Simulation summary

Ge3CO8 (C2) by PBEsol -> Hill-averaged shear modulus G_H 17.85 GPa, E_VRH 47.29 GPa, ν (Hill average) 0.324, longitudinal sound velocity v_l (polycrystalline) 4.591 km/s, speed of sound (shear waves, polycrystal) 2.341 km/s
BaLuO6I (P312), +3% biaxial strain in the (0001) plane, other dimensions held by MACE-MPA-0 (machine-learned potential) (remark: without LO-TO splitting) -> highest optical phonon frequency at Γ 644 1/cm
InBNP (R3m), at 5 GPa by HSE06 -> calculated lowest direct band-gap energy E_dir 1.025 eV
InAl2P3 (P3m1), -0.5% biaxial strain in the (0001) plane by r2SCAN -> volume 22.0 Å³ per atom
Sn2PbSi (I-42d), -2% uniaxial strain along [110] by MACE-MPA-0 (machine-learned potential) -> volume 32.6 Å³ per atom
CaPdAg4 (F-43m) by SCAN+rVV10 -> calculated band gap 0.00 eV
MgInAlO4 (R3m), +2% uniaxial strain along [0001] by PBEsol (remark: without LO-TO splitting) -> highest optical phonon frequency at Γ 676 1/cm
MgLa2TlN (P4/mmm) by PBEsol -> bulk modulus K 74 GPa
Lu2In2S (R-3m) by PBEsol -> elastic constant C33 144.5 GPa, elastic constant C44 15.00 GPa, ν (Hill average) 0.343, longitudinal sound velocity v_l (polycrystalline) 3.394 km/s, speed of sound (shear waves, polycrystal) 1.659 km/s, θ_D^el 193.2 K
Sc3AlO (Pmmm), on the lattice of Sc3InO by r2SCAN -> electron-phonon resistivity at 300 K 36.0 μΩ·cm
Ga5N3P2 (R3m) by PBEsol -> D(E) averaged from about 0.2 eV below to about 0.2 eV above E_F 0.051 states/eV per atom
YHBrI (P63mc), at 3 GPa by HSE06+D3 -> lowest ω_opt(Γ) (< 0 if imaginary) 25.07 1/cm
HfPtSe3Te (P3m1), +1.5% biaxial strain in the (0001) plane by r²SCAN+D3(BJ) -> volume 25.4 Å³ per atom
SrMgO2 (P4/nmm) by evGW0@r²SCAN -> calculated band gap 5.53 eV
TlGeSbI6 (P312) by DD-r²SCANH -> calculated lowest direct band-gap energy E_dir 2.583 eV
Ba2Ag (I4/mmm) by rev-vdW-DF2 -> θ_D^el 133.4 K
HfAu2In (Fm-3m) by PBEsol (remark: without LO-TO splitting) -> highest optical phonon frequency at Γ 128 1/cm
AgCu2PS4 (Pmn21), +1.6% biaxial strain in the (001) plane by r2SCAN -> static dielectric constant κ 9.9
PdSnF6 (R-3), +1.5% biaxial strain in the (0001) plane by PBEsol (remark: doubtful: two programs disagree under PBEsol) -> volume 16.3 Å³ per atom
BaLaZn2Si2 (P-3m1), +1% biaxial strain in the (0001) plane by r²SCAN+D3(BJ)-ATM+SOC -> D(E) averaged from about 0.2 eV below to about 0.2 eV above E_F 0.530 states/eV per atom, strain energy 2.234 meV atom⁻¹, average in-plane stress (σ_xx + σ_yy)/2 (tensile > 0) 1.454 GPa
ScGaAlN3 (Imm2), -3% biaxial strain in the (001) plane, other dimensions held by HSE06 -> calculated band gap 2.74 eV
WMo8 (I4/mmm), +2.4% biaxial strain in the (100) plane by r²SCAN+SOC -> D(E) averaged from about 0.2 eV below to about 0.2 eV above E_F 0.557 states/eV per atom
BaSnZr2O6 (Imm2) by AM05 -> mean electronic dielectric constant ε_∞ 5.407, long-wavelength refractive index n_∞ averaged over polarisation directions 2.325
MgCd2Zn2Se5 (I-4m2) by HSE06 (remark: without LO-TO splitting) -> highest optical phonon frequency at Γ 319 1/cm
hcp Ag by r²SCAN+SOC -> D(E) averaged from about 0.2 eV below to about 0.2 eV above E_F 0.267 states/eV per atom, Fermi-surface average of v_F 14.21 10⁵ m/s
HfAuNiZn (F-43m) by r2SCAN -> lowest ω_opt(Γ) (< 0 if imaginary) 82.10 1/cm
BeZn2O3 (Cmc21) by r2SCAN -> ΔH_f -2.06 eV per atom
IrBiP (P21/c) by PBEsol -> bulk modulus K 144 GPa
HfTiCu (I4mm) by HSE06 (remark: without LO-TO splitting) -> highest optical phonon frequency at Γ 252 1/cm
MgPtIn (F-43m) by PET-OMat-S (machine-learned potential) -> Hill-averaged shear modulus G_H 16.55 GPa, E_VRH 46.48 GPa, elastic constant C11 107.4 GPa, elastic constant C12 67.22 GPa, elastic constant C44 14.55 GPa, ν (Hill average) 0.404
Mg2YZn3 (P4/mmm) by PET-MAD-S 1.6 (machine-learned potential) -> Hill-averaged shear modulus G_H 28.94 GPa, E_VRH 74.03 GPa, elastic constant C11 72.58 GPa, elastic constant C12 47.71 GPa, elastic constant C13 43.60 GPa, elastic constant C33 88.69 GPa
KNa2P (Pmmn) by PET-OMat-S (machine-learned potential) -> ΔH_f -0.30 eV per atom